First-principles data

Q: What does PBEsol give for AlIn2GaTe4 (I422)?
A: The mean atomic volume is 27.9 Å^3/atom.